Calculated properties

formula & case & method & remark & result \\
\hline
short-circuited TiN(111)/Hf0.5Zr0.5O2(001)/TiN(111) capacitor with a polar Pca2_1 film and Ti-terminated electrodes & 8 cation planes thick, ordered alloy, rock-salt TiN strained to fit the film, abrupt single-domain model, polarization counted from cubic fluorite, polarized from bottom to top, with one added O atom between cation planes 7 and 8 from the bottom, one per 79 Å², neutral cell, planes counted from the interface that the polarization points away from & r2SCAN+rVV10 & not checked against measurements; the added atom left the layer that it was put in; the film became distorted at an interface & PDOS of cation plane 7 at the Fermi level 0.058 per eV per cation; PDOS of cation plane 8 at the Fermi level 0.33 per eV per cation \\
formation of [WO3(C3H4O3)]²⁻ from [WO4]²⁻ and C3H6O3 in aqueous solution with release of H2O & ligand, in any protonation state: L-lactate & ωB97M-V/C-PCM//B3LYP-D4 with no outer waters & not checked against measurements, and ωB97M-V/SMD's mean absolute error on binding constants is 9.3 log units & log K at 25 °C 9.2 \\
alpha-Al2O3 & Zr–Zr complex (Zr_Al–Zr_Al), charge +1, spin 1/2, about D3 symmetry, nucleus: Zr with 6 O at 2.02 to 2.16 Å, part of the defect and with the most spin, mean of 2 alike & DD-PBE0 on HSE06 geometries & hardly checked against measurements for such a metal; much of the isotropic part may be the PAW potential's error; the isotropic part is numerically unsure by about 3 MHz; the orbital term is left out, and may be large; the isotropic part lacks core polarization & isotropic ⁹¹Zr HFCC 39.6 MHz \\
amorphous Ga-Zn oxide (Ga:Zn = 1:5) & O atom (bonded to 2 Ga and 1 Zn; 3.60 Å from the defect) at an O vacancy (charge 0; the missing O was bonded to 2 Ga and 1 Zn; nearest metals Ga at 1.6 Å, Ga at 1.8 Å, Zn at 2.5 Å, Zn at 3.0 Å and Zn at 3.4 Å) & DFT-r2SCAN & such values missed their lab check; a learned potential made the glass & ¹⁷O quadrupole coupling C_Q (eQV_zz/h) 5.25 MHz; quadrupole asymmetry parameter η 0.71 \\
Al substituting for Co at the coincidence interface of Si-terminated CoSi2(111) with Si-terminated 3C-SiC(111) & 1.10 nm² of interface per solute atom, surface cell ratio 9:13, relative rotation 13.9°, residual SiC strain 1.5% / 1.5% & RPBE & not checked against measurements; an idealized interface, with no sites tried inside the SiC & min E_seg vs. substitutional solute in bulk CoSi2 (E_seg < 0: segregation favored) -0.87 eV \\
a Si dangling bond (backed by two O and one Si) near the interface of SiO2 on Si(111) & 1.4 Å into the amorphous SiO2 from interface 1, total charge +1, reaction: Si-H + H in a bond of the channel → bare Si + H2 & HSE06 + transition-state theory with a kT/h prefactor & one path at one site in one model; this method missed its lab check & base-10 logarithm of the reverse rate constant (s⁻¹) including zero-point energy at 125 °C 0.2; base-10 logarithm of the reverse rate constant (s⁻¹) including zero-point energy at 400 °C 5.6 \\
CH2N(a) → HCN(a) + H(a) on Ti5Si3(0001)-Si/Ti & - & harmonic transition-state theory on r2SCAN+rVV10//rev-vdW-DF2 & the same calculation in rev-vdW-DF2 missed its lab check on barriers; run without spin, with rev-vdW-DF2's change with spin added; the program warned about an electronic state & log10(kf/s⁻¹) at 200 °C 8.8; log10(kf/s⁻¹) at 300 °C 9.5; log10(kf/s⁻¹) at 400 °C 9.9; base-10 logarithm of the per-site reverse rate constant in s⁻¹ at 300 °C and unit coverages -6.2 \\
GaP & Tc on the Ga site, charge 0, atom: Ga with 4 P at 2.36 to 2.38 Å, 3.9 Å from the defect & r2SCAN ΔSCF & such values missed their lab check, which had only other elements; one k-point can split like atoms by about 0.3 eV & Ga 2p core-electron binding energy shift (ΔCEBE) relative to the pristine lattice -0.11 eV; initial-state contribution to the Ga 2p core-level shift relative to the perfect crystal -0.04 eV; final-state relaxation contribution to the Ga 2p BE shift from the perfect-lattice value -0.07 eV \\
Zr-O bond-breaking reaction in aqueous etching of Zr silicate by the F⁻ ion (cluster model ZrF3-OSi(OH)3) & 3 additional explicit water molecules, 1 M etchant, pathway in which the metal first binds the incoming group & r2SCAN-D4/SMD//B3LYP-D4 & this method missed its lab check; rough, as its top isn't a saddle; the metal has fewer neighbors than in many solids, so may react far more easily than its film; the metal may hold too few waters; ωB97M-V's barriers on metals are below measured ones; forms with a further bridge, which can be much lower, were left out & ΔG‡(25 °C, largest rise from reactants or any earlier minimum) 46.8 kJ/mol; decadic logarithm of the Eyring–Polanyi rate per bond in s⁻¹ at 25 °C with etchant at 1 mol dm⁻³ 4.6 \\
gaseous TiCl2(OH) & name: dichloro(hydroxo)titanium & G0W0@ωB97X-D3(BJ)//ωB97X-D3(BJ) & not checked against measurements & binding energy of occupied level 7, counted from the highest, with levels of like energy grouped 13.2 eV; binding energy of occupied level 8, counted from the highest, with levels of like energy grouped 13.4 eV; binding energy of occupied level 9, counted from the highest, with levels of like energy grouped 18.0 eV; binding energy of occupied level 10, counted from the highest, with levels of like energy grouped 24.3 eV; binding energy of occupied level 11, counted from the highest, with levels of like energy grouped 31.2 eV \\
monoclinic HfO2 (-111) surface after fluorination (18.3 × 10¹⁴ F atoms/cm²) & C atom (bonded to 3 H and C; C-C 1.52 Å) of intact adsorbed AlEt3, adsorption density 0.76 nm⁻² & r2SCAN on r2SCAN+rVV10 geometries & the surface is metastable, as it has a lower form; partly dissociated, with a bond stretched by over 18%; a bond of the surface opens & net Bader charge of the carbon atom in the ground state -0.01 e; q_Bader(C) with the core hole (hole charge included) -1.11 e; Bader electrons gained by the adsorbate upon core-hole creation (overestimates the charge transfer) 0.16 \\
amorphous In-Zn-O with In:Zn = 1:5 & Zn atom (bonded to 4 O; 3.15 Å from the defect) at interstitial H (charge -1; as a hydroxyl; nearest metals Zn at 2.5 Å, Zn at 2.5 Å, Zn at 2.5 Å, Zn at 2.6 Å and Zn at 3.1 Å) & HSE06 on r2SCAN geometries & such values missed their lab check; a learned potential made the glass; it may ionize in a larger cell; metals trap two of the electrons, and in HSE06 such forms are almost never as stable as charge +1 & ⁶⁷Zn C_Q 16.2 MHz \\
decomposition of SiH3Br* into SiH3* and Br* over Si/Ti-terminated TiSi2(131) in the C54 phase (lattice constants ordered a < b < c) & - & harmonic transition-state theory on rev-vdW-DF2 & this method missed its lab check on barriers; the saddle has no imaginary mode on a rigid slab; it probably has a faster way to split; the saddle is mainly another motion than the bond's breaking & log10(kf/s⁻¹) at 200 °C 8.1; log10(kf/s⁻¹) at 300 °C 8.9; log10(kf/s⁻¹) at 400 °C 9.5; base-10 logarithm of the per-site reverse rate constant in s⁻¹ at 300 °C and unit coverages -0.8; log10 of the reactive sticking coefficient at 300 °C 0.0 \\
α-cristobalite SiO2(101) with 2.4 OSiMe3 and 2.4 OH per nm² & Hf atom (in a molecule with no bond to the surface; bonded to 4 N) of intact adsorbed Hf(NEt2)4, coverage 0.61 per nm² & HSE06 ΔSCF on r2SCAN+rVV10 geometries & not checked against measurements; one of several forms of this termination; less sure for a transition metal in a compound & core-level Hf 4f7/2 binding-energy shift (relative to Hf bonded to 4 N in gaseous Hf(NEt2)4) -0.61 eV \\
polar orthorhombic (Pca21) HfO2 with Y on 6.25% of the cation sites and Nb on 6.25% of the cation sites & (001) film at 0% biaxial strain, one quasi-random Hf28Y2Nb2O64 cell, lowest unconstrained path found for polarization reversal in 32 formula units & DFT-PBEsol & not checked against measurements & polarization reversal barrier 37.8 meV per formula unit \\
reaction Ni(CH2CHCH2)(Cp)* → Ni(CH2CHCH)(Cp)* + H* on Al/Ni-terminated NiAl(110) precovered with 4.3 C2H5 per nm² & surface cell area 0.94 nm² & RPBE//rev-vdW-DF2 & the layer rearranges into a higher form than its reference, and a lower one may exist & apparent activation barrier, referenced to the gas-phase reactant 3.13 eV; ΔΔE_TS (covered − clean, each vs. gas phase) 1.57 eV \\